First-principles data

Crystal  Symmetry  System  Functional  Result
orthorhombic Tl2Li2GeTe4  Fmm2  -  AMSET without the carriers' screening of phonons (r2SCAN's bands fitted to HSE06's, with spin-orbit coupling)  μn at 600 K from AMSET 11 cm2/V·s; n-type PF_max at 600 K calculated with AMSET 6.1 μW/(cm K²); S (AMSET, ne = 10¹⁹ cm⁻³, T = 600 K) -367 μV/K; maximum figure of merit zT under electron doping at 600 K using an assumed lattice thermal conductivity 0.28; AMSET-calculated n-type mobility at 600 K along the axis with the second-highest mobility 9 cm2/V·s; intrinsic electron–polar-phonon scattering rate at 600 K 274.7 per ps
Cd2SeS  Pna21  temperature: 600, bands: hse06, carriers: electrons, doping: 19  AMSET without the carriers' screening of phonons (r2SCAN's bands fitted to HSE06's, with spin-orbit coupling)  μn at 600 K from AMSET 107 cm2/V·s; AMSET-calculated n-type mobility at 600 K along the axis with the second-highest mobility 104 cm2/V·s; fraction of electron scattering due to polar phonons in the pure crystal at 600 K 96 %; intrinsic electron–polar-phonon scattering rate at 600 K 99.8 per ps; μe (n = 10¹⁹ cm⁻³, 600 K, AMSET) 82 cm2/V·s; electrical conductivity at an electron concentration of 10¹⁹ cm⁻³ and 600 K (AMSET) 132 S/cm
cubic Ni3Zr3Sb4  I-43d  -  AMSET without the carriers' screening of phonons (r2SCAN's bands fitted to HSE06's, with spin-orbit coupling)  μn at 600 K from AMSET 148 cm2/V·s; n-type PF_max at 600 K calculated with AMSET 36.0 μW/(cm K²); S (AMSET, ne = 10¹⁹ cm⁻³, T = 600 K) -312 μV/K; maximum figure of merit zT under electron doping at 600 K using an assumed lattice thermal conductivity 1.15; AMSET-calculated n-type mobility at 600 K along the axis with the second-highest mobility 148 cm2/V·s; intrinsic electron–polar-phonon scattering rate at 600 K 28.3 per ps
chalcostibite copper antimony disulfide  Pnma  temperature: 600, carriers: electrons, doping: 19  AMSET, without screening, in r2SCAN with spin-orbit coupling  μn at 600 K from AMSET 16 cm2/V·s; S (AMSET, ne = 10¹⁹ cm⁻³, T = 600 K) -505 μV/K; n-type PF_max at 600 K calculated with AMSET 33.7 μW/(cm K²)
monoclinic Al2Te2Se  Cc  temperature: 600, carriers: electrons, doping: 19  AMSET, without screening, in r2SCAN with spin-orbit coupling  μn at 600 K from AMSET 15 cm2/V·s; S (AMSET, ne = 10¹⁹ cm⁻³, T = 600 K) -510 μV/K; n-type PF_max at 600 K calculated with AMSET 28.1 μW/(cm K²)
chalcopyrite CuAlSe2  I-42d  -  AMSET without the carriers' screening of phonons (r2SCAN's bands fitted to HSE06's, with spin-orbit coupling)  μn at 600 K from AMSET 223 cm2/V·s; n-type PF_max at 600 K calculated with AMSET 6.6 μW/(cm K²); S (AMSET, ne = 10¹⁹ cm⁻³, T = 600 K) -172 μV/K; maximum figure of merit zT under electron doping at 600 K using an assumed lattice thermal conductivity 0.31; AMSET-calculated n-type mobility at 600 K along the axis with the second-highest mobility 215 cm2/V·s; intrinsic electron–polar-phonon scattering rate at 600 K 41.1 per ps
monoclinic Sn2Be2As3P  C2  -  AMSET without the carriers' screening of phonons (r2SCAN's bands fitted to HSE06's, with spin-orbit coupling)  μn at 600 K from AMSET 141 cm2/V·s; n-type PF_max at 600 K calculated with AMSET 37.7 μW/(cm K²); S (AMSET, ne = 10¹⁹ cm⁻³, T = 600 K) -346 μV/K; maximum figure of merit zT under electron doping at 600 K using an assumed lattice thermal conductivity 1.02; AMSET-calculated n-type mobility at 600 K along the axis with the second-highest mobility 194 cm2/V·s; intrinsic electron–polar-phonon scattering rate at 600 K 30.1 per ps
orthorhombic BeZn2O3  Cmc21  temperature: 600, bands: hse06, carriers: electrons, doping: 19  AMSET without the carriers' screening of phonons (r2SCAN's bands fitted to HSE06's, with spin-orbit coupling)  μn at 600 K from AMSET 31 cm2/V·s; AMSET-calculated n-type mobility at 600 K along the axis with the second-highest mobility 31 cm2/V·s; fraction of electron scattering due to polar phonons in the pure crystal at 600 K 91 %; intrinsic electron–polar-phonon scattering rate at 600 K 142.0 per ps; μe (n = 10¹⁹ cm⁻³, 600 K, AMSET) 23 cm2/V·s; electrical conductivity at an electron concentration of 10¹⁹ cm⁻³ and 600 K (AMSET) 36 S/cm
Al2SiTe  I-42d  -  AMSET without the carriers' screening of phonons (r2SCAN's bands fitted to HSE06's, with spin-orbit coupling)  μn at 600 K from AMSET 79 cm2/V·s; n-type PF_max at 600 K calculated with AMSET 27.2 μW/(cm K²); S (AMSET, ne = 10¹⁹ cm⁻³, T = 600 K) -374 μV/K; maximum figure of merit zT under electron doping at 600 K using an assumed lattice thermal conductivity 0.94; AMSET-calculated n-type mobility at 600 K along the axis with the second-highest mobility 90 cm2/V·s; intrinsic electron–polar-phonon scattering rate at 600 K 46.8 per ps
half-Heusler NiScSb  -  -  AMSET without the carriers' screening of phonons (r2SCAN's bands fitted to HSE06's, with spin-orbit coupling)  μn at 600 K from AMSET 78 cm2/V·s; n-type PF_max at 600 K calculated with AMSET 101.8 μW/(cm K²); S (AMSET, ne = 10¹⁹ cm⁻³, T = 600 K) -357 μV/K; maximum figure of merit zT under electron doping at 600 K using an assumed lattice thermal conductivity 1.99; AMSET-calculated n-type mobility at 600 K along the axis with the second-highest mobility 78 cm2/V·s; intrinsic electron–polar-phonon scattering rate at 600 K 37.2 per ps
hexagonal indium monoselenide (InSe)  P63mc  temperature: 600, bands: hse06, carriers: electrons, doping: 19  AMSET without the carriers' screening of phonons (r2SCAN's bands fitted to HSE06's, with spin-orbit coupling)  μn at 600 K from AMSET 219 cm2/V·s; AMSET-calculated n-type mobility at 600 K along the axis with the second-highest mobility 197 cm2/V·s; fraction of electron scattering due to polar phonons in the pure crystal at 600 K 95 %; intrinsic electron–polar-phonon scattering rate at 600 K 53.0 per ps; μe (n = 10¹⁹ cm⁻³, 600 K, AMSET) 149 cm2/V·s; electrical conductivity at an electron concentration of 10¹⁹ cm⁻³ and 600 K (AMSET) 238 S/cm
monoclinic Sn3SrS4  Pm  -  AMSET without the carriers' screening of phonons (r2SCAN's bands fitted to HSE06's, with spin-orbit coupling)  μn at 600 K from AMSET 34 cm2/V·s; n-type PF_max at 600 K calculated with AMSET 14.1 μW/(cm K²); S (AMSET, ne = 10¹⁹ cm⁻³, T = 600 K) -350 μV/K; maximum figure of merit zT under electron doping at 600 K using an assumed lattice thermal conductivity 0.57; AMSET-calculated n-type mobility at 600 K along the axis with the second-highest mobility 38 cm2/V·s; intrinsic electron–polar-phonon scattering rate at 600 K 134.3 per ps
CsAg(SeO4)2  C2/m  -  AMSET without the carriers' screening of phonons (r2SCAN's bands fitted to HSE06's, with spin-orbit coupling)  μn at 600 K from AMSET 1 cm2/V·s; n-type PF_max at 600 K calculated with AMSET 3.5 μW/(cm K²); S (AMSET, ne = 10¹⁹ cm⁻³, T = 600 K) -578 μV/K; maximum figure of merit zT under electron doping at 600 K using an assumed lattice thermal conductivity 0.19; AMSET-calculated n-type mobility at 600 K along the axis with the second-highest mobility 0.0 cm2/V·s; intrinsic electron–polar-phonon scattering rate at 600 K 1043.8 per ps
orthorhombic Sc2SeS2  Immm  temperature: 600, carriers: electrons, doping: 19  AMSET, without screening, in r2SCAN with spin-orbit coupling  μn at 600 K from AMSET 14 cm2/V·s; S (AMSET, ne = 10¹⁹ cm⁻³, T = 600 K) -385 μV/K; n-type PF_max at 600 K calculated with AMSET 15.3 μW/(cm K²)
Na2SO3  P-3  -  AMSET without the carriers' screening of phonons (r2SCAN's bands fitted to HSE06's, with spin-orbit coupling)  μn at 600 K from AMSET 1 cm2/V·s; n-type PF_max at 600 K calculated with AMSET 1.7 μW/(cm K²); S (AMSET, ne = 10¹⁹ cm⁻³, T = 600 K) -461 μV/K; maximum figure of merit zT under electron doping at 600 K using an assumed lattice thermal conductivity 0.09; AMSET-calculated n-type mobility at 600 K along the axis with the second-highest mobility 1 cm2/V·s; intrinsic electron–polar-phonon scattering rate at 600 K 941.1 per ps
orthorhombic AgK2P  Cmcm  -  AMSET without the carriers' screening of phonons (r2SCAN's bands fitted to HSE06's, with spin-orbit coupling)  μn at 600 K from AMSET 18 cm2/V·s; n-type PF_max at 600 K calculated with AMSET 4.2 μW/(cm K²); S (AMSET, ne = 10¹⁹ cm⁻³, T = 600 K) -302 μV/K; maximum figure of merit zT under electron doping at 600 K using an assumed lattice thermal conductivity 0.20; AMSET-calculated n-type mobility at 600 K along the axis with the second-highest mobility 9 cm2/V·s; intrinsic electron–polar-phonon scattering rate at 600 K 239.2 per ps
Ag2GaBO4  I-4  -  AMSET without the carriers' screening of phonons (r2SCAN's bands fitted to HSE06's, with spin-orbit coupling)  μn at 600 K from AMSET 22 cm2/V·s; n-type PF_max at 600 K calculated with AMSET 2.3 μW/(cm K²); S (AMSET, ne = 10¹⁹ cm⁻³, T = 600 K) -237 μV/K; maximum figure of merit zT under electron doping at 600 K using an assumed lattice thermal conductivity 0.12; AMSET-calculated n-type mobility at 600 K along the axis with the second-highest mobility 22 cm2/V·s; intrinsic electron–polar-phonon scattering rate at 600 K 214.2 per ps
Ga4GeSb2Se  I-42m  temperature: 600, carriers: electrons, doping: 19  AMSET, without screening, in r2SCAN with spin-orbit coupling  μn at 600 K from AMSET 897 cm2/V·s; S (AMSET, ne = 10¹⁹ cm⁻³, T = 600 K) -188 μV/K
monoclinic ZnCu2SiSe2S2  C2  -  AMSET without the carriers' screening of phonons (r2SCAN's bands fitted to HSE06's, with spin-orbit coupling)  μn at 600 K from AMSET 138 cm2/V·s; n-type PF_max at 600 K calculated with AMSET 5.8 μW/(cm K²); S (AMSET, ne = 10¹⁹ cm⁻³, T = 600 K) -193 μV/K; maximum figure of merit zT under electron doping at 600 K using an assumed lattice thermal conductivity 0.28; AMSET-calculated n-type mobility at 600 K along the axis with the second-highest mobility 143 cm2/V·s; intrinsic electron–polar-phonon scattering rate at 600 K 53.1 per ps
orthorhombic Ag2SrGeSe4  I222  -  AMSET without the carriers' screening of phonons (r2SCAN's bands fitted to HSE06's, with spin-orbit coupling)  μn at 600 K from AMSET 46 cm2/V·s; n-type PF_max at 600 K calculated with AMSET 4.4 μW/(cm K²); S (AMSET, ne = 10¹⁹ cm⁻³, T = 600 K) -216 μV/K; maximum figure of merit zT under electron doping at 600 K using an assumed lattice thermal conductivity 0.19; AMSET-calculated n-type mobility at 600 K along the axis with the second-highest mobility 47 cm2/V·s; intrinsic electron–polar-phonon scattering rate at 600 K 163.3 per ps
monoclinic CdAg2SiSeS3  Cm  -  AMSET without the carriers' screening of phonons (r2SCAN's bands fitted to HSE06's, with spin-orbit coupling)  μn at 600 K from AMSET 65 cm2/V·s; n-type PF_max at 600 K calculated with AMSET 3.8 μW/(cm K²); S (AMSET, ne = 10¹⁹ cm⁻³, T = 600 K) -201 μV/K; maximum figure of merit zT under electron doping at 600 K using an assumed lattice thermal conductivity 0.19; AMSET-calculated n-type mobility at 600 K along the axis with the second-highest mobility 64 cm2/V·s; intrinsic electron–polar-phonon scattering rate at 600 K 110.4 per ps
orthorhombic CdMgSeS  Pna21  temperature: 600, bands: hse06, carriers: electrons, doping: 19  AMSET without the carriers' screening of phonons (r2SCAN's bands fitted to HSE06's, with spin-orbit coupling)  μn at 600 K from AMSET 53 cm2/V·s; AMSET-calculated n-type mobility at 600 K along the axis with the second-highest mobility 53 cm2/V·s; fraction of electron scattering due to polar phonons in the pure crystal at 600 K 96 %; intrinsic electron–polar-phonon scattering rate at 600 K 140.9 per ps; μe (n = 10¹⁹ cm⁻³, 600 K, AMSET) 43 cm2/V·s; electrical conductivity at an electron concentration of 10¹⁹ cm⁻³ and 600 K (AMSET) 69 S/cm
defect chalcopyrite zinc indium selenide  -  -  AMSET without the carriers' screening of phonons (r2SCAN's bands fitted to HSE06's, with spin-orbit coupling)  μn at 600 K from AMSET 105 cm2/V·s; n-type PF_max at 600 K calculated with AMSET 4.0 μW/(cm K²); S (AMSET, ne = 10¹⁹ cm⁻³, T = 600 K) -172 μV/K; maximum figure of merit zT under electron doping at 600 K using an assumed lattice thermal conductivity 0.20; AMSET-calculated n-type mobility at 600 K along the axis with the second-highest mobility 109 cm2/V·s; intrinsic electron–polar-phonon scattering rate at 600 K 89.4 per ps
orthorhombic potassium tritelluride (K2Te3)  Pnma  temperature: 600, bands: hse06, carriers: electrons, doping: 19  AMSET without the carriers' screening of phonons (r2SCAN's bands fitted to HSE06's, with spin-orbit coupling)  μn at 600 K from AMSET 20 cm2/V·s; AMSET-calculated n-type mobility at 600 K along the axis with the second-highest mobility 14 cm2/V·s; fraction of electron scattering due to polar phonons in the pure crystal at 600 K 90 %; intrinsic electron–polar-phonon scattering rate at 600 K 223.5 per ps; μe (n = 10¹⁹ cm⁻³, 600 K, AMSET) 18 cm2/V·s; electrical conductivity at an electron concentration of 10¹⁹ cm⁻³ and 600 K (AMSET) 29 S/cm
orthorhombic Sn2SeS  Pmc21  temperature: 600, bands: hse06, carriers: electrons, doping: 19  AMSET without the carriers' screening of phonons (r2SCAN's bands fitted to HSE06's, with spin-orbit coupling)  μn at 600 K from AMSET 77 cm2/V·s; AMSET-calculated n-type mobility at 600 K along the axis with the second-highest mobility 90 cm2/V·s; fraction of electron scattering due to polar phonons in the pure crystal at 600 K 97 %; intrinsic electron–polar-phonon scattering rate at 600 K 82.0 per ps; μe (n = 10¹⁹ cm⁻³, 600 K, AMSET) 69 cm2/V·s; electrical conductivity at an electron concentration of 10¹⁹ cm⁻³ and 600 K (AMSET) 110 S/cm
MgAs2  I4122  -  AMSET without the carriers' screening of phonons (r2SCAN's bands fitted to HSE06's, with spin-orbit coupling)  μn at 600 K from AMSET 180 cm2/V·s; n-type PF_max at 600 K calculated with AMSET 7.5 μW/(cm K²); S (AMSET, ne = 10¹⁹ cm⁻³, T = 600 K) -185 μV/K; maximum figure of merit zT under electron doping at 600 K using an assumed lattice thermal conductivity 0.35; AMSET-calculated n-type mobility at 600 K along the axis with the second-highest mobility 144 cm2/V·s; intrinsic electron–polar-phonon scattering rate at 600 K 49.5 per ps
orthorhombic AgNa2Sb  Cmcm  -  AMSET without the carriers' screening of phonons (r2SCAN's bands fitted to HSE06's, with spin-orbit coupling)  μn at 600 K from AMSET 34 cm2/V·s; n-type PF_max at 600 K calculated with AMSET 18.3 μW/(cm K²); S (AMSET, ne = 10¹⁹ cm⁻³, T = 600 K) -371 μV/K; maximum figure of merit zT under electron doping at 600 K using an assumed lattice thermal conductivity 0.66; AMSET-calculated n-type mobility at 600 K along the axis with the second-highest mobility 34 cm2/V·s; intrinsic electron–polar-phonon scattering rate at 600 K 124.0 per ps
NbCoSn  F-43m  -  AMSET without the carriers' screening of phonons (r2SCAN's bands fitted to HSE06's, with spin-orbit coupling)  μn at 600 K from AMSET 30 cm2/V·s; n-type PF_max at 600 K calculated with AMSET 56.9 μW/(cm K²); S (AMSET, ne = 10¹⁹ cm⁻³, T = 600 K) -474 μV/K; maximum figure of merit zT under electron doping at 600 K using an assumed lattice thermal conductivity 1.33; AMSET-calculated n-type mobility at 600 K along the axis with the second-highest mobility 30 cm2/V·s; intrinsic electron–polar-phonon scattering rate at 600 K 52.2 per ps
Zn3TeS2  Fdd2  -  AMSET without the carriers' screening of phonons (r2SCAN's bands fitted to HSE06's, with spin-orbit coupling)  μn at 600 K from AMSET 110 cm2/V·s; n-type PF_max at 600 K calculated with AMSET 4.2 μW/(cm K²); S (AMSET, ne = 10¹⁹ cm⁻³, T = 600 K) -178 μV/K; maximum figure of merit zT under electron doping at 600 K using an assumed lattice thermal conductivity 0.21; AMSET-calculated n-type mobility at 600 K along the axis with the second-highest mobility 109 cm2/V·s; intrinsic electron–polar-phonon scattering rate at 600 K 79.6 per ps
monoclinic In2Ag2GeS6  Cc  -  AMSET without the carriers' screening of phonons (r2SCAN's bands fitted to HSE06's, with spin-orbit coupling)  μn at 600 K from AMSET 38 cm2/V·s; n-type PF_max at 600 K calculated with AMSET 3.2 μW/(cm K²); S (AMSET, ne = 10¹⁹ cm⁻³, T = 600 K) -223 μV/K; maximum figure of merit zT under electron doping at 600 K using an assumed lattice thermal conductivity 0.16; AMSET-calculated n-type mobility at 600 K along the axis with the second-highest mobility 37 cm2/V·s; intrinsic electron–polar-phonon scattering rate at 600 K 165.3 per ps
Mg2PN3  Cmc21  -  AMSET without the carriers' screening of phonons (r2SCAN's bands fitted to HSE06's, with spin-orbit coupling)  μn at 600 K from AMSET 30 cm2/V·s; n-type PF_max at 600 K calculated with AMSET 8.2 μW/(cm K²); S (AMSET, ne = 10¹⁹ cm⁻³, T = 600 K) -266 μV/K; maximum figure of merit zT under electron doping at 600 K using an assumed lattice thermal conductivity 0.27; AMSET-calculated n-type mobility at 600 K along the axis with the second-highest mobility 29 cm2/V·s; intrinsic electron–polar-phonon scattering rate at 600 K 108.0 per ps
K2PtS2  Immm  temperature: 600, bands: hse06, carriers: electrons, doping: 19  AMSET without the carriers' screening of phonons (r2SCAN's bands fitted to HSE06's, with spin-orbit coupling)  μn at 600 K from AMSET 6 cm2/V·s; AMSET-calculated n-type mobility at 600 K along the axis with the second-highest mobility 6 cm2/V·s; fraction of electron scattering due to polar phonons in the pure crystal at 600 K 97 %; intrinsic electron–polar-phonon scattering rate at 600 K 385.4 per ps; μe (n = 10¹⁹ cm⁻³, 600 K, AMSET) 6 cm2/V·s; electrical conductivity at an electron concentration of 10¹⁹ cm⁻³ and 600 K (AMSET) 9 S/cm